Relaxed structures from a DFT study of Bi on Co's site at the basal ⟨a⟩ edge dislocation in Co (P63/mmc)

They can include metastable forms and reference structures, such as a clean host or a free molecule. Learned potentials proposed many of the starting structures, and made any amorphous part.

The defect in the dipole's cell (BiCo743, net moment 1231.4 μB), relaxed in RPBE with the first 504 atoms held:
744
Lattice="39.1538 0 0 0.0682 24.4975 2.1788 0 0 8.7151" pbc="T T T"
Co 9.427 5.296 0.511
Co 12.111 5.293 0.528
Co 4.012 5.225 0.642
Co 6.728 5.303 0.561
Co 14.832 5.261 0.603
Co 19.924 0.987 0.742
Co 1.569 1.085 0.725
Co 17.309 1.12 0.718
Co 4.181 1.202 0.7
Co 14.694 1.227 0.691
Co 6.795 1.272 0.68
Co 9.428 1.291 0.673
Co 12.07 1.279 0.676
Co 25.227 4.828 0.71
Co 27.77 4.785 0.712
Co 30.311 4.782 0.713
Co 32.853 4.818 0.712
Co 22.678 4.904 0.705
Co 35.397 4.888 0.71
Co 20.113 5.01 0.694
Co 37.952 4.985 0.704
Co 1.378 5.101 0.686
Co 17.511 5.135 0.667
Co 27.724 0.73 0.791
Co 25.126 0.775 0.777
Co 22.529 0.862 0.76
Co 5.88 9.446 0.857
Co 10.704 9.447 0.927
Co 8.297 9.457 0.914
Co 13.114 9.45 0.887
Co 8.098 3.301 1.234
Co 10.758 3.294 1.22
Co 2.815 3.167 1.345
Co 16.056 3.208 1.316
Co 5.452 3.277 1.287
Co 13.414 3.287 1.257
Co 29.032 2.748 1.447
Co 23.881 2.838 1.432
Co 26.457 2.773 1.443
Co 31.605 2.765 1.446
Co 34.178 2.823 1.438
Co 21.295 2.939 1.408
Co 36.756 2.914 1.421
Co 0.197 3.033 1.391
Co 18.688 3.068 1.37
Co 26.546 6.84 1.409
Co 29.05 6.818 1.407
Co 31.555 6.834 1.409
Co 24.046 6.899 1.417
Co 34.058 6.886 1.416
Co 21.556 6.989 1.432
Co 36.555 6.968 1.428
Co 39.034 7.077 1.449
Co 24.162 10.996 1.392
Co 21.711 11.099 1.433
Co 21.816 15.221 1.413
Co 19.091 7.109 1.463
Co 2.326 7.209 1.496
Co 16.668 7.256 1.538
Co 19.27 11.233 1.478
Co 16.831 11.371 1.524
Co 19.377 15.364 1.459
Co 16.923 15.485 1.489
Co 7.018 15.61 1.521
Co 9.498 15.634 1.53
Co 11.977 15.621 1.527
Co 14.454 15.571 1.511
Co 4.726 7.351 1.606
Co 4.603 11.448 1.552
Co 7.053 11.51 1.598
Co 9.497 11.519 1.625
Co 11.937 11.513 1.614
Co 14.385 11.471 1.573
Co 7.105 7.394 1.748
Co 14.284 7.38 1.679
Co 9.499 7.357 1.81
Co 11.901 7.366 1.789
Co 8.084 5.301 2.708
Co 10.768 5.293 2.689
Co 13.466 5.29 2.739
Co 2.685 5.163 2.847
Co 16.184 5.202 2.819
Co 5.364 5.279 2.782
Co 24.104 8.946 2.848
Co 26.58 8.887 2.831
Co 24.179 13.047 2.793
Co 21.736 13.16 2.842
Co 21.909 17.282 2.842
Co 23.828 0.813 2.948
Co 21.228 0.921 2.93
Co 0.264 1.021 2.915
Co 2.875 1.147 2.892
Co 18.617 1.054 2.909
Co 5.487 1.244 2.867
Co 16.001 1.18 2.883
Co 8.109 1.286 2.854
Co 10.75 1.288 2.852
Co 13.384 1.26 2.861
Co 26.499 4.802 2.89
Co 29.041 4.779 2.891
Co 31.582 4.795 2.891
Co 34.124 4.849 2.89
Co 23.953 4.862 2.887
Co 36.673 4.933 2.886
Co 0.084 5.042 2.875
Co 21.398 4.954 2.88
Co 18.818 5.07 2.862
Co 21.639 9.041 2.872
Co 19.189 9.169 2.905
Co 2.234 9.27 2.934
Co 19.297 13.301 2.887
Co 16.854 13.429 2.932
Co 19.474 17.422 2.902
Co 17 17.535 2.927
Co 14.507 17.618 2.94
Co 6.996 17.656 2.944
Co 9.501 17.681 2.947
Co 12.005 17.668 2.946
Co 17.234 21.588 2.938
Co 4.356 21.657 2.92
Co 6.929 21.723 2.91
Co 12.077 21.736 2.91
Co 14.652 21.68 2.919
Co 9.502 21.751 2.907
Co 26.424 0.747 2.964
Co 16.754 9.315 2.956
Co 4.665 9.403 2.997
Co 14.325 9.43 3.032
Co 4.591 13.5 2.958
Co 14.402 13.522 2.971
Co 7.047 13.562 2.987
Co 9.499 13.581 2.998
Co 11.949 13.57 2.994
Co 22.46 21.324 3.022
Co 19.834 21.465 2.972
Co 9.501 9.449 3.107
Co 7.091 9.462 3.068
Co 11.908 9.45 3.091
Co 6.774 3.299 3.437
Co 9.428 3.297 3.399
Co 12.088 3.293 3.412
Co 1.503 3.099 3.549
Co 17.375 3.14 3.523
Co 4.133 3.23 3.496
Co 14.736 3.26 3.465
Co 25.169 2.801 3.617
Co 27.744 2.755 3.625
Co 30.319 2.752 3.626
Co 32.892 2.789 3.622
Co 22.59 2.884 3.6
Co 35.466 2.864 3.609
Co 19.995 3.001 3.57
Co 38.051 2.971 3.586
Co 27.798 6.824 3.586
Co 30.302 6.821 3.586
Co 22.799 6.94 3.602
Co 25.295 6.865 3.591
Co 32.807 6.855 3.591
Co 35.308 6.923 3.6
Co 20.319 7.046 3.622
Co 37.798 7.02 3.615
Co 1.109 7.141 3.646
Co 22.936 11.042 3.591
Co 25.389 10.961 3.555
Co 20.49 11.164 3.634
Co 23.031 15.149 3.56
Co 20.598 15.294 3.617
Co 15.861 19.616 3.647
Co 5.689 19.667 3.643
Co 8.231 19.712 3.642
Co 10.772 19.718 3.642
Co 13.314 19.685 3.644
Co 21.213 23.411 3.63
Co 18.601 23.545 3.607
Co 3.012 23.633 3.595
Co 5.606 23.722 3.579
Co 13.402 23.739 3.573
Co 15.998 23.662 3.589
Co 8.2 23.768 3.565
Co 10.802 23.773 3.561
Co 17.873 7.18 3.671
Co 3.531 7.281 3.721
Co 18.051 11.304 3.68
Co 3.38 11.396 3.708
Co 15.61 11.429 3.727
Co 18.152 15.428 3.654
Co 15.69 15.533 3.68
Co 5.779 15.585 3.692
Co 8.258 15.627 3.706
Co 10.738 15.632 3.709
Co 13.216 15.601 3.699
Co 23.664 19.266 3.73
Co 21.01 19.397 3.677
Co 18.421 19.517 3.656
Co 23.829 23.294 3.657
Co 15.473 7.331 3.782
Co 5.828 11.487 3.755
Co 8.277 11.519 3.794
Co 10.717 11.517 3.803
Co 13.16 11.499 3.775
Co 5.916 7.396 3.861
Co 13.095 7.382 3.925
Co 8.299 7.373 3.97
Co 10.701 7.354 3.988
Co 6.728 5.302 4.919
Co 9.427 5.296 4.868
Co 12.111 5.294 4.886
Co 14.694 1.227 5.049
Co 6.795 1.272 5.037
Co 9.428 1.291 5.031
Co 12.07 1.279 5.034
Co 1.378 5.101 5.043
Co 17.511 5.135 5.024
Co 4.011 5.226 4.999
Co 14.831 5.261 4.96
Co 25.342 8.911 5.017
Co 27.82 8.871 5.004
Co 22.87 8.989 5.038
Co 22.956 13.097 4.997
Co 20.517 13.23 5.044
Co 23.109 17.205 4.966
Co 27.724 0.73 5.149
Co 25.126 0.775 5.135
Co 22.529 0.862 5.118
Co 19.924 0.987 5.099
Co 1.569 1.085 5.083
Co 17.309 1.12 5.075
Co 4.181 1.202 5.058
Co 25.227 4.828 5.067
Co 27.77 4.785 5.07
Co 30.311 4.782 5.07
Co 32.853 4.818 5.07
Co 22.678 4.904 5.063
Co 35.397 4.888 5.068
Co 20.113 5.01 5.052
Co 37.952 4.985 5.061
Co 20.412 9.102 5.065
Co 1.014 9.201 5.09
Co 17.97 9.241 5.106
Co 3.45 9.34 5.14
Co 18.077 13.368 5.088
Co 15.628 13.481 5.131
Co 20.697 17.355 5.057
Co 18.241 17.482 5.096
Co 5.744 17.63 5.119
Co 13.257 17.647 5.123
Co 15.755 17.58 5.113
Co 8.248 17.673 5.125
Co 10.753 17.679 5.126
Co 18.531 21.53 5.132
Co 15.941 21.639 5.106
Co 5.642 21.695 5.093
Co 8.215 21.742 5.087
Co 10.789 21.749 5.087
Co 13.364 21.713 5.092
Co 5.88 9.446 5.214
Co 15.539 9.382 5.171
Co 13.114 9.45 5.245
Co 5.819 13.536 5.153
Co 8.274 13.576 5.174
Co 10.724 13.579 5.176
Co 13.175 13.552 5.164
Co 23.78 21.263 5.231
Co 21.144 21.395 5.174
Co 10.704 9.447 5.285
Co 8.297 9.457 5.272
Co 5.452 3.278 5.645
Co 8.099 3.301 5.591
Co 10.759 3.294 5.577
Co 13.414 3.287 5.615
Co 0.197 3.033 5.748
Co 18.688 3.068 5.727
Co 2.815 3.167 5.703
Co 16.056 3.208 5.674
Co 24.162 10.996 5.749
Co 6.902 23.75 5.75
Co 9.5 23.775 5.739
Co 12.103 23.761 5.744
Co 29.031 2.748 5.805
Co 23.881 2.838 5.789
Co 26.457 2.773 5.801
Co 31.605 2.765 5.803
Co 34.178 2.823 5.795
Co 21.295 2.939 5.766
Co 36.756 2.914 5.778
Co 26.546 6.84 5.767
Co 29.05 6.818 5.765
Co 31.555 6.834 5.767
Co 24.046 6.899 5.774
Co 34.058 6.886 5.774
Co 21.556 6.989 5.789
Co 36.555 6.968 5.786
Co 19.091 7.109 5.82
Co 39.034 7.077 5.806
Co 21.711 11.099 5.791
Co 19.27 11.233 5.835
Co 21.816 15.221 5.771
Co 19.377 15.364 5.816
Co 16.923 15.485 5.847
Co 19.71 19.459 5.843
Co 17.138 19.57 5.829
Co 6.96 19.694 5.821
Co 9.501 19.72 5.82
Co 12.043 19.706 5.822
Co 14.587 19.655 5.824
Co 22.522 23.348 5.822
Co 25.137 23.254 5.847
Co 19.906 23.478 5.797
Co 17.298 23.608 5.777
Co 4.309 23.683 5.766
Co 14.7 23.706 5.76
Co 2.326 7.209 5.854
Co 16.668 7.256 5.895
Co 4.603 11.448 5.91
Co 16.831 11.371 5.882
Co 14.385 11.471 5.93
Co 7.018 15.61 5.879
Co 9.498 15.634 5.888
Co 11.977 15.621 5.884
Co 14.454 15.571 5.869
Co 22.325 19.331 5.877
Co 4.726 7.352 5.964
Co 14.284 7.38 6.036
Co 7.053 11.51 5.956
Co 9.497 11.519 5.982
Co 11.937 11.513 5.972
Co 7.105 7.393 6.106
Co 11.901 7.366 6.147
Co 9.498 7.357 6.167
Co 10.768 5.293 7.047
Co 5.364 5.28 7.14
Co 8.084 5.301 7.065
Co 13.467 5.29 7.097
Co 2.875 1.147 7.249
Co 5.487 1.244 7.225
Co 16.001 1.18 7.24
Co 8.109 1.286 7.211
Co 10.75 1.288 7.21
Co 13.385 1.26 7.218
Co 26.499 4.802 7.247
Co 29.041 4.779 7.249
Co 31.582 4.795 7.249
Co 34.124 4.849 7.248
Co 23.953 4.862 7.244
Co 36.673 4.933 7.244
Co 0.084 5.042 7.233
Co 21.398 4.954 7.237
Co 18.818 5.07 7.22
Co 2.685 5.163 7.205
Co 16.184 5.202 7.176
Co 24.104 8.946 7.205
Co 26.58 8.887 7.188
Co 21.639 9.041 7.229
Co 24.179 13.047 7.151
Co 21.736 13.16 7.199
Co 19.297 13.3 7.245
Co 21.909 17.282 7.2
Co 26.424 0.747 7.322
Co 23.828 0.813 7.305
Co 21.228 0.921 7.288
Co 0.264 1.021 7.273
Co 18.617 1.054 7.266
Co 19.189 9.169 7.262
Co 2.234 9.27 7.291
Co 16.754 9.314 7.314
Co 16.854 13.429 7.289
Co 4.591 13.5 7.315
Co 14.402 13.522 7.328
Co 7.047 13.562 7.345
Co 19.474 17.422 7.259
Co 17.001 17.535 7.285
Co 14.507 17.618 7.297
Co 6.996 17.656 7.302
Co 9.501 17.681 7.305
Co 12.005 17.668 7.304
Co 19.834 21.465 7.33
Co 17.234 21.588 7.296
Co 4.356 21.658 7.278
Co 6.929 21.723 7.268
Co 12.077 21.736 7.267
Co 14.652 21.68 7.276
Co 9.502 21.751 7.265
Co 4.665 9.403 7.354
Co 14.325 9.43 7.389
Co 7.091 9.461 7.426
Co 11.908 9.45 7.449
Co 9.499 13.581 7.356
Co 11.949 13.57 7.351
Co 22.461 21.324 7.38
Co 9.501 9.449 7.464
Co 6.773 3.299 7.794
Co 9.428 3.296 7.756
Co 12.088 3.293 7.769
Co 14.736 3.26 7.823
Co 19.995 3.001 7.927
Co 38.051 2.971 7.944
Co 1.503 3.099 7.906
Co 17.375 3.14 7.881
Co 4.133 3.23 7.853
Co 27.798 6.824 7.944
Co 30.302 6.821 7.944
Co 25.295 6.865 7.948
Co 32.807 6.855 7.948
Co 22.936 11.042 7.948
Co 25.389 10.961 7.912
Co 23.031 15.149 7.917
Co 5.605 23.722 7.937
Co 13.402 23.739 7.93
Co 15.998 23.662 7.947
Co 8.2 23.768 7.922
Co 10.802 23.773 7.919
Co 25.169 2.801 7.975
Co 27.744 2.755 7.982
Co 30.319 2.752 7.983
Co 32.892 2.789 7.979
Co 22.59 2.884 7.958
Co 35.466 2.864 7.967
Co 22.799 6.94 7.959
Co 35.308 6.923 7.958
Co 20.319 7.046 7.98
Co 37.798 7.02 7.973
Co 1.109 7.141 8.003
Co 17.873 7.18 8.028
Co 20.49 11.164 7.992
Co 18.051 11.304 8.037
Co 20.598 15.294 7.975
Co 18.152 15.428 8.011
Co 15.69 15.532 8.037
Co 5.779 15.585 8.049
Co 21.01 19.397 8.035
Co 18.421 19.517 8.013
Co 15.861 19.616 8.005
Co 5.689 19.667 8
Co 8.231 19.712 7.999
Co 10.772 19.718 8
Co 13.314 19.685 8.001
Co 23.829 23.294 8.014
Co 21.214 23.411 7.987
Co 18.601 23.545 7.965
Co 3.012 23.633 7.953
Co 3.531 7.281 8.078
Co 15.473 7.33 8.139
Co 3.38 11.396 8.066
Co 15.61 11.429 8.085
Co 5.828 11.487 8.112
Co 13.16 11.5 8.132
Co 8.258 15.627 8.063
Co 10.738 15.632 8.067
Co 13.216 15.601 8.056
Co 23.664 19.265 8.088
Co 5.916 7.397 8.218
Co 8.276 11.519 8.152
Co 10.717 11.517 8.16
Co 8.298 7.372 8.327
Co 10.701 7.354 8.346
Co 13.095 7.382 8.282
Co 23.109 17.205 9.323
Co 25.342 8.911 9.374
Co 27.82 8.871 9.362
Co 22.87 8.989 9.395
Co 20.412 9.102 9.423
Co 1.014 9.201 9.448
Co 22.956 13.097 9.354
Co 20.517 13.23 9.401
Co 18.077 13.368 9.446
Co 20.697 17.355 9.415
Co 5.642 21.695 9.45
Co 8.215 21.742 9.444
Co 10.789 21.749 9.444
Co 13.364 21.713 9.449
Co 17.97 9.241 9.464
Co 3.45 9.34 9.498
Co 15.539 9.382 9.529
Co 5.819 13.536 9.511
Co 15.628 13.481 9.489
Co 8.274 13.576 9.531
Co 10.724 13.579 9.534
Co 13.175 13.551 9.521
Co 18.241 17.482 9.453
Co 5.744 17.63 9.477
Co 13.257 17.647 9.48
Co 15.755 17.58 9.471
Co 8.248 17.673 9.482
Co 10.753 17.679 9.484
Co 21.144 21.395 9.532
Co 18.531 21.53 9.49
Co 15.941 21.639 9.463
Co 23.78 21.263 9.588
Co 17.298 23.608 10.134
Co 4.309 23.683 10.124
Co 6.902 23.75 10.108
Co 14.7 23.706 10.117
Co 9.5 23.776 10.097
Co 12.103 23.761 10.102
Co 22.325 19.33 10.234
Co 19.71 19.459 10.2
Co 17.138 19.57 10.187
Co 6.96 19.694 10.178
Co 9.501 19.72 10.178
Co 12.043 19.706 10.179
Co 14.587 19.655 10.181
Co 22.522 23.348 10.18
Co 25.137 23.254 10.204
Co 19.906 23.478 10.154
Co 38.12 0.962 0.745
Co 30.321 0.738 0.795
Co 32.92 0.767 0.782
Co 35.518 0.848 0.765
Co 24.244 15.086 1.343
Co 26.615 10.936 1.365
Co 29.065 10.917 1.356
Co 31.516 10.916 1.36
Co 33.973 10.962 1.379
Co 36.429 11.053 1.422
Co 36.348 15.172 1.396
Co 38.789 15.32 1.448
Co 38.875 11.191 1.465
Co 2.161 11.33 1.507
Co 2.084 15.451 1.481
Co 4.546 15.548 1.504
Co 29.011 17.147 2.541
Co 26.641 17.124 2.586
Co 31.311 17.105 2.583
Co 26.625 12.988 2.748
Co 29.062 12.975 2.729
Co 31.501 12.966 2.741
Co 24.284 17.134 2.714
Bi 33.855 17.212 2.689
Co 29.057 8.862 2.823
Co 31.537 8.876 2.829
Co 34.017 8.924 2.845
Co 33.97 12.997 2.782
Co 36.429 13.102 2.824
Co 36.404 17.237 2.817
Co 36.818 0.903 2.936
Co 36.49 9.01 2.866
Co 38.948 9.129 2.892
Co 38.863 13.253 2.872
Co 2.147 13.392 2.915
Co 38.742 17.386 2.891
Co 2.033 17.506 2.919
Co 4.504 17.597 2.934
Co 1.779 21.56 2.941
Co 29.021 0.728 2.973
Co 31.622 0.748 2.969
Co 34.219 0.801 2.954
Co 35.736 21.349 3.015
Co 38.34 21.441 2.975
Co 25.096 21.223 3.079
Co 27.741 21.208 3.122
Co 30.399 21.211 3.125
Co 33.041 21.258 3.106
Co 27.86 15.045 3.438
Co 30.265 15.035 3.435
Co 27.839 10.921 3.538
Co 30.287 10.912 3.537
Co 32.742 10.937 3.549
Co 32.671 14.936 3.499
Co 25.454 15.051 3.486
Co 35.204 11.003 3.582
Co 37.658 11.118 3.625
Co 35.172 15.017 3.569
Co 37.588 15.242 3.608
Co 0.867 15.389 3.646
Co 3.15 19.592 3.649
Co 36.97 23.402 3.64
Co 0.416 23.515 3.615
Co 0.943 11.26 3.665
Co 3.316 15.504 3.673
Co 37.168 19.383 3.686
Co 0.598 19.49 3.658
Co 26.442 23.23 3.677
Co 29.073 23.215 3.684
Co 31.705 23.239 3.68
Co 34.347 23.293 3.659
Co 26.38 19.207 3.813
Co 29.059 19.206 3.842
Co 31.718 19.207 3.829
Co 34.549 19.438 3.796
Co 27.849 17.137 4.735
Co 30.237 17.132 4.742
Co 25.476 17.11 4.819
Co 25.402 13.009 4.949
Co 27.846 12.979 4.914
Co 30.284 12.969 4.912
Co 32.596 17.064 4.93
Co 30.297 8.865 5.003
Co 32.777 8.896 5.016
Co 35.255 8.962 5.035
Co 32.734 12.976 4.953
Co 35.195 13.047 4.994
Co 37.639 13.183 5.03
Co 35.108 17.204 5.018
Co 37.511 17.32 5.035
Co 30.321 0.732 5.149
Co 32.922 0.77 5.14
Co 35.517 0.846 5.125
Co 38.118 0.959 5.104
Co 37.721 9.066 5.058
Co 0.924 13.326 5.074
Co 3.368 13.45 5.116
Co 0.792 17.449 5.087
Co 3.26 17.555 5.107
Co 0.482 21.501 5.136
Co 3.069 21.613 5.108
Co 37.026 21.379 5.178
Co 26.417 21.208 5.283
Co 29.069 21.206 5.302
Co 31.732 21.206 5.298
Co 34.384 21.291 5.278
Co 26.66 15.043 5.637
Co 29.065 15.045 5.609
Co 31.469 15.014 5.643
Co 26.614 10.935 5.723
Co 29.062 10.915 5.716
Co 31.512 10.92 5.72
Co 33.973 10.962 5.74
Co 24.242 15.086 5.701
Co 33.917 15.051 5.678
Co 36.433 11.056 5.78
Co 38.877 11.192 5.824
Co 36.358 15.182 5.75
Co 38.792 15.323 5.806
Co 2.086 15.451 5.84
Co 38.459 19.432 5.846
Co 1.874 19.543 5.831
Co 4.421 19.634 5.824
Co 33.02 23.255 5.846
Co 35.66 23.339 5.828
Co 38.269 23.451 5.807
Co 1.716 23.576 5.784
Co 2.163 11.33 5.866
Co 4.546 15.548 5.863
Co 25.019 19.218 5.95
Co 35.854 19.328 5.903
Co 27.759 23.216 5.859
Co 30.394 23.217 5.857
Co 27.724 19.205 6.013
Co 30.393 19.203 6.014
Co 33.131 19.209 5.957
Co 26.665 17.123 6.941
Co 29.058 17.143 6.907
Co 31.458 17.122 6.962
Co 33.871 17.095 7.045
Co 26.627 12.989 7.106
Co 29.068 12.978 7.089
Co 31.508 12.969 7.107
Co 33.961 13.012 7.142
Co 24.293 17.136 7.071
Co 36.288 17.243 7.148
Co 29.057 8.864 7.181
Co 31.536 8.874 7.187
Co 34.017 8.922 7.203
Co 36.491 9.01 7.224
Co 36.419 13.112 7.183
Co 38.857 13.259 7.231
Co 38.712 17.386 7.241
Co 29.018 0.734 7.329
Co 31.62 0.745 7.324
Co 34.219 0.802 7.309
Co 36.82 0.902 7.291
Co 38.948 9.13 7.25
Co 2.144 13.393 7.273
Co 2.019 17.505 7.277
Co 4.501 17.596 7.292
Co 38.332 21.433 7.334
Co 1.777 21.558 7.299
Co 25.095 21.224 7.435
Co 35.707 21.308 7.399
Co 27.737 21.21 7.477
Co 30.379 21.221 7.473
Co 33.049 21.218 7.456
Co 27.867 15.047 7.795
Co 30.274 15.042 7.798
Co 32.691 15.04 7.82
Co 25.456 15.052 7.844
Co 27.839 10.922 7.896
Co 30.288 10.915 7.895
Co 32.744 10.935 7.901
Co 35.201 11.005 7.932
Co 35.132 15.093 7.873
Co 37.654 11.123 7.981
Co 0.942 11.261 8.022
Co 37.565 15.25 7.96
Co 0.857 15.391 8.003
Co 3.313 15.504 8.03
Co 37.155 19.364 8.04
Co 0.591 19.485 8.015
Co 3.148 19.591 8.005
Co 26.442 23.231 8.033
Co 29.074 23.218 8.042
Co 31.714 23.235 8.028
Co 34.337 23.283 8.009
Co 36.961 23.388 7.993
Co 0.414 23.512 7.973
Co 34.466 19.245 8.091
Co 26.374 19.205 8.165
Co 29.043 19.211 8.201
Co 31.694 19.234 8.15
Co 27.851 17.14 9.088
Co 30.246 17.14 9.092
Co 32.63 17.16 9.07
Co 25.477 17.11 9.174
Co 35.143 17.155 9.18
Co 25.403 13.01 9.306
Co 27.848 12.983 9.271
Co 30.288 12.978 9.274
Co 32.73 12.977 9.294
Co 35.202 13.042 9.333
Co 30.296 8.863 9.361
Co 32.777 8.894 9.372
Co 35.255 8.963 9.39
Co 37.722 9.065 9.414
Co 37.639 13.188 9.386
Co 0.925 13.328 9.43
Co 37.511 17.317 9.387
Co 0.791 17.449 9.441
Co 3.368 13.451 9.473
Co 3.26 17.555 9.463
Co 37.033 21.371 9.535
Co 0.482 21.498 9.493
Co 3.069 21.612 9.465
Co 26.414 21.209 9.639
Co 31.685 21.261 9.631
Co 34.398 21.278 9.593
Co 29.059 21.217 9.664
Co 26.666 15.045 9.992
Co 29.076 15.049 9.968
Co 31.497 15.047 9.978
Co 33.916 14.96 9.99
Co 1.714 23.575 10.141
Co 35.861 19.323 10.223
Co 33.013 19.402 10.24
Co 38.461 19.428 10.205
Co 1.875 19.542 10.187
Co 4.421 19.634 10.181
Co 27.753 23.22 10.218
Co 30.383 23.236 10.225
Co 33.031 23.256 10.203
Co 35.656 23.345 10.178
Co 38.266 23.451 10.162
Co 25.02 19.216 10.31
Co 27.712 19.209 10.371
Co 30.378 19.22 10.367
